First-principles data

Formula & Case & Functional & Remark & Core-level Si 2p binding-energy shift (relative to the mean line inside the Si without the defect) [eV] & Initial-state part of the Si 2p shift (relative to the mean line inside the Si without the defect) [eV] & Final-state (screening) part of the Si 2p shift (relative to the mean line inside the Si without the defect) [eV] \\
\hline
Si(001)–SiO$_2$ interface subjected to a biaxial compression of 1.5% & Si atom (bonded to 4 Si at 2.32 to 2.34 Å; 2.8 Å from the defect's centre; 7.7 Å into the Si from the interface) at interstitial H (charge +1; 8.1 Å into the Si from the interface) in a stack & PBEsol ΔSCF on HSE06 geometries & atoms' shifts narrowly missed their lab check; one small model of the interface; the frozen core made Si's shifts 12% too large in test molecules & 0.28 & 0.30 & -0.02 \\